Simulation summary

When O-vacancy defect near the interface of an amorphous HfO₂ film on amorphous InGa₃Zn₂O₈ (distance to interface 1 = 1.4 Å, in a-InGa₃Zn₂O₈, nearest neighbors 2 × Ga, 1 × Hf) is calculated with DFT-r2SCAN (remark: one site in one model; shallow levels aren't counted; includes a wider rearrangement of the stack; a lower structure may be missing), the stable charge across the gap of amorphous InGa3Zn2O8 is 2 e.